First-principles data

amorphous Sc2O3, one N2 molecule, at one cell's lowest site, centred 1.81 Å from the nearest atom of the undisturbed glass, closest contact N to Sc 2.25 Å / r2SCAN+rVV10 (remark: not checked against measurements; a learned potential made the glass; bonds of the glass change; for the intact gas, which may also react with the glass) / solution energy (relative to the free gas, negative if bound) 2.12 eV / ΔZPE of dissolution 0.09 eV
bare monoclinic ZrO2(001), etch step Br2(g) → Br (on 1 O) + Br (on 2 Zr), with the surface's O-Zr and Zr-O formed, and O-Zr and Zr-O parted (Br2 breaking its Br-Br bond), 1.07 nm² cell / r2SCAN+rVV10 (remark: not checked against measurements; the surface is metastable, as it has a lower form) / ΔE from the separated reactants to the product -1.61 eV
SiCl2OCH3* → CH3O* + SiCl2* on the Si-terminated HfSi(210) surface (b < c < a) / RPBE//rev-vdW-DF2 (remark: not checked against measurements) / reaction energy with each species adsorbed separately 0.06 eV
cluster of 2 bismuth atoms on the bare (001) face of C54 TiSi2, lowest form found, including any reaction with the surface / r2SCAN+rVV10 (remark: this method missed its lab check; it reacts with the surface, and a lower structure may well be missing; the thin slab distorts; the surface is metastable, as it has a lower form) / cluster binding energy per atom vs. separated adatoms on the surface (positive = bound) -0.43 eV / E_b = (E_slab + n E_atom − E_cluster/slab)/n 3.23 eV
transition state of the gas-phase protolysis Rh(hfac)(CO)2 + HI → RhI(CO)2 + Hhfac, singlet path; Hhfac: hexafluoroacetylacetone (enol), hfac: hexafluoroacetylacetonate / ωB97X-D3(BJ) / d(Rh–O) of the breaking bond 2.06 Å / Mayer bond order of the breaking Rh–O bond 0.39 / d(H–I) of the breaking bond 1.63 Å / Mayer bond order of the breaking H–I bond 0.90 / Rh···I separation in the nascent bond 2.68 Å / Mayer bond order (MBO) of the Rh–I bond being formed 0.53
diffusion of W within the plane of the Σ3 (111)/[1-10] symmetric tilt GB of FCC Rh / RPBE (remark: the same calculation in r2SCAN missed its lab check) / migration barrier of the W_Rh–V_Rh complex in the [1-10] direction 2.09 eV / migration barrier of the W_Rh–V_Rh complex in the [11-2] direction 2.09 eV
4-atom Co cluster on the bare m-WO3(001) surface, lowest form found, unreacted with the surface / r2SCAN+rVV10 (remark: this method missed its lab check; the reference is hcp Co, though this method puts fcc lower) / excess energy per atom relative to the bulk metal 1.26 eV
interstitial Mg in amorphous W36Si14N50, relaxed from the largest voids, mean over sites / PBEsol on r2SCAN geometries (remark: not checked against measurements; a learned potential made the glass) / heat of solution relative to bulk Mg -1.64 eV
the reaction CH3CH(CH3)CH3* → CH3CH(CH2)CH3* + H* on Al/Ru-terminated RuAl(110) / harmonic transition-state theory on RPBE//rev-vdW-DF2 / log10 of the reverse rate constant in s⁻¹ at 300 °C, per site at unit coverages 8.3 / log10 of the fraction of gas-phase collisions with the surface that lead to reaction at 300 °C -11.0
VN (P-6m2, No. 187), vacancy-assisted Zn migration, on V's site, paired with a vacancy of V / optB86b-vdW on r2SCAN geometries (remark: not checked against measurements; a structure wasn't relaxed in its final electronic state) / E_b(solute–vacancy), with E_b > 0 for attraction 0.53 eV
LiF(100), ligand transfer F* + SiF3Cl → Cl* + SiF4, which hands Cl to a top Li atom (originally bonded to 5 F), 1.18 nm² cell / r2SCAN+rVV10 / new chlorine–lithium bond length in the product 2.37 Å
AlN(10-10) slab with a single H adsorbed on every top-layer N and a single OH on every top-layer Al, band of the O-H stretch of weakly hydrogen-bonded OH bonded to Al (one mode per cell) at the reacting site after the step O-H* + HfCl4 → O-HfCl3* + HCl, 0.9 nm² cell / HSE06-D3(BJ) (remark: the product may have lower forms) / avg. bond length (stretching bonds) 0.957 Å
aqueous conversion of [Fe(C2H3O2)2(H2O)4] (octahedral, quintet, ligand bound by 2 carboxyl O) to [Fe(C2H3O2)2(H2O)2] (octahedral, quintet, ligand bound by 4 carboxyl O), balanced by liquid water; ligand, in any protonation state: acetate / r2SCAN-D4/SMD//B3LYP-D4 with no outer waters (remark: not checked against measurements) / standard Gibbs free energy change at 25 °C 2.7 kJ mol⁻¹
α-cristobalite SiO2(101) with 4.9 single silanols per nm², reaction O-Al(OMe)2* + H2O → O-Al(OH)(OMe)* + MeOH (co-reactant's ligand exchange; following O-H* + Al(OMe)3 → O-Al(OMe)2* + MeOH; the grafted Al is bonded to one O and one OH of the surface), 1.63 nm² cell / HSE06-D3(BJ)//r2SCAN+rVV10 with a ωB97M-V cluster correction (remark: r2SCAN+rVV10 missed its lab check on barriers) / barrier height ΔE‡ referenced to the adsorbed reactant state 0.44 eV / ΔE_TS (vs. separated reactants) -0.48 eV / E(TS) − E(adsorbed products) 0.22 eV
clean Al(111), C atom (in C6H7; bonded to 3 H and C) of reacted Pt(MeCp)Me3 (split into C3H9Pt (on Al) and C6H7 (on Al)), coverage 0.91 per nm² / PBEsol ΔSCF on r2SCAN+rVV10 geometries (remark: its lab check passed, but had no case like this; other products may be lower; the hole is probably overscreened in this small cell; a charge-transfer final state, so the main line may lie higher) / C 1s BE (vs. E_F, one-point calibration to experiment) 285.52 eV
ZrAl3 (I4/mmm, No. 139), Al vacancy complexed with an interstitial O atom, vacancy on the 4d Al site, D023 structure / r²SCAN / point-defect relaxation volume from a 200-site supercell calculation 5.7 Å3 / d_min(defect–Al) 1.90 Å / distance from the O defect atom to the center of the vacant site 2.24 Å / Bader charge of the O defect atom -1.86 e
AlTiN2 (I4_1/amd, No. 141), substitutional Os impurity at the Ti site, an ordered alloy / RPBE on r2SCAN geometries (remark: not checked against measurements) / solution energy of Os relative to bulk Os and bulk Ti 4.83 eV
zinc blende CdTe, substitutional Ru impurity at the Cd site, net spin 1 μB at charge +1 and 2 μB at charge 0, in a metastable form at charge 0 / HSE (remark: such barriers missed their lab check, and real ones can be far lower) / ΔE_b for e⁻ capture (Marcus), initial charge state +1 0.38 eV / E_b (Marcus), hole capture, q = 0 0.07 eV
Ge grain-boundary diffusion in fcc Ir along the Σ5 (210)[001] symmetric tilt boundary / RPBE (remark: the same calculation in r2SCAN missed its lab check) / ΔE for moving the solute from its most stable bulk Ir site to the segregation site (negative = downhill) -1.15 eV
the gas-phase silylation Ti(N(CH3)2)4 + SiH2Cl2 → Ti(N(CH3)2)3(SiHCl2) + HN(CH3)2 / ωB97X-D3(BJ) / ΔS of reaction at 1 bar and 298 K 5.1 J/(mol K) / ZPE correction to ΔH_rxn 12.1 kJ mol⁻¹
an O vacancy with added 2 F near the interface of SiO2 on the polar faces of 4H-SiC (model 3), 0.8 Å into the amorphous SiO2 from interface 1, the Si face, (0001), of 4H-SiC against SiO2 / HISS (remark: one site in one model; not checked against measurements) / passivation energy E_pass vs. F2 molecules at E_F = E_v + E_g/2 of 4H-SiC (exothermic if negative) -8.84 eV / passivation reaction energy (negative if exothermic) from 2 HF, releasing H2 (Fermi level at mid-gap of 4H-SiC) -2.76 eV
the reaction RhCl3* → RhCl2* + Cl* on Al/Rh-terminated RhAl(110) precovered with 15.8 Rh per nm², 1.01 nm² cell / rev-vdW-DF2 (remark: the surface itself rearranges) / d(Rh–Cl) at the transition state for the bond being cleaved 3.26 Å / TS imaginary mode frequency with a frozen slab (absolute value) 45 1/cm / net charge on the adsorbate at the saddle point (Bader partitioning) -0.81 e / zero-point energy correction to the forward activation energy -0.01 eV
bare (0001) surface of α-Al2O3, band of the symmetric C-H stretch of CH3 bonded to Si (2 modes per cell) at the reacting site after the step SiMe2(NMe2)2 → SiMe2(NMe2)* + NMe2*, 1.4 nm² cell / GGA-PBEsol (remark: other bonds also changed, which the equation doesn't show; the product may have lower forms) / avg. bond length (stretching bonds) 1.105 Å
gas-phase reaction [Sr(OEt)2]2 → 2 Sr(OEt)2 / a collision-limit estimate on CCSD(T)//PBE0-D3(BJ) (remark: not checked against measurements) / upper bound on log10(k∞/s⁻¹) at 200 °C -9.3 / upper bound on log10(k∞/s⁻¹) at 300 °C -4.2 / upper bound on log10(k∞/s⁻¹) at 400 °C -0.6
baddeleyite-type HfO2, interstitial N atom complexed with a substitutional Ti impurity at the Hf site, net spin 0 μB at charge +3 and 1 μB at charge +2, in a metastable form at charge +2 / HISS (remark: it has rearranged away from the named sites; the host also self-traps holes; such values missed their lab check) / vertical emission energy for radiative capture of a hole by the defect in charge state +2 2.24 eV / vertical absorption energy for exciting a valence band electron to the defect at charge +3 4.58 eV
hexagonal CdSe, substitutional Rh impurity at the Cd site, with the pure elements as reservoirs / HSE (remark: a hybrid suits this metal reservoir poorly; not checked against measurements) / ΔH_f (E_F = E_VBM + E_g/2) 1.77 eV / thermodynamically stable charge state at E_F = E_VBM + E_g/2 0.00 e / formation energy at the VBM for charge state +1 1.55 eV / formation energy at the VBM for charge state 0 1.77 eV
Ru(C6H6)(chd) adsorbed on Ru(10-15) precovered with 5.9 CO per nm², 1.69 nm² cell, chd: 1,3-cyclohexadiene / r2SCAN+rVV10//rev-vdW-DF2 (remark: the same calculation in rev-vdW-DF2 missed its lab check on clean surfaces; an adsorbate's ring lies on the surface, and has nearly left its metal; an adsorbed state may be short-lived) / E_ads − E_ads(clean surface), positive if weaker 0.08 eV
amorphous In-Ga-Zn oxide (In:Ga:Zn = 5:1:6), O atom (bonded to 2 In and 2 Zn at 1.97 to 2.19 Å), defect-free, quenched sample 6 / LAK on r2SCAN geometries (remark: such values missed their lab check; a learned potential made the glass; the sign means little, as η is near 1) / NQCC C_Q for ¹⁷O -2.33 MHz
amorphous In-Ga-Zn oxide (In:Ga:Zn = 5:1:3), O atom (bonded to 3 In and 1 Zn; 2.24 Å from the defect) at interstitial H (charge -1; as H on metal; nearest metals In at 1.8 Å, In at 2.0 Å, Zn at 2.5 Å, Zn at 2.7 Å and In at 2.9 Å) / HSE06 on r2SCAN geometries (remark: such values missed their lab check; a learned potential made the glass; usually not the lowest form at this charge) / NQCC C_Q for ¹⁷O 1.45 MHz
adsorbed bismuth cluster of 4 atoms on single-layer MoSe2, lowest form found, unreacted with the surface / r2SCAN+rVV10 (remark: this method missed its lab check) / cluster binding energy per atom vs. separated adatoms on the surface (positive = bound) 1.81 eV / energy required to detach a single atom from the cluster onto the bare surface as an isolated adatom 3.08 eV / E_b = (E_slab + n E_atom − E_cluster/slab)/n 2.14 eV / binding energy relative to separate adsorbed clusters of 2 and 2 atoms (positive if bound) 3.22 eV
non-crystalline In–Ga–Zn oxide with [In]:[Ga]:[Zn] = 1:1:4, Zn atom (bonded to 5 O; to 4 O without the defect; 2.64 Å from the defect) at interstitial H (charge -1; as a hydroxyl; nearest metals Ga at 2.5 Å, Zn at 2.6 Å, Zn at 2.6 Å, Zn at 2.9 Å and Ga at 2.9 Å) / r²SCAN (remark: not checked against measurements; a learned potential made the glass; it may ionize in a larger cell; metals trap two of the electrons, and in HSE06 such forms are almost never as stable as charge +1; without the cell's charged background, about 0.2 eV higher per unit of positive charge; with the core hole its sign may differ) / initial-state Zn 1s core-level binding energy shift relative to the Zn average in the defect-free film -0.20 eV / Zn 1s binding energy shift without final-state effects, relative to the same atom in the absence of the defect -0.23 eV
MoSi2(112) surface reaction MoF6* → MoF5* + F* (tetragonal structure, Si-terminated slab, 7.3 at./nm² of preadsorbed F), 1.24 nm² cell / harmonic transition-state theory on rev-vdW-DF2 (remark: this method missed its lab check on clean surfaces' barriers; the surface itself rearranges; the layer rearranges into a higher form than its reference, and a lower one may exist; may include a further rebuilding of the surface; the saddle is mainly another motion than the bond's breaking; may be too fast, as any rise to the separated fragments isn't counted) / log₁₀ of the forward rate constant k_f (s⁻¹) at 200 °C 8.2 / log₁₀ of the forward rate constant k_f (s⁻¹) at 300 °C 8.9 / log₁₀ of the forward rate constant k_f (s⁻¹) at 400 °C 9.5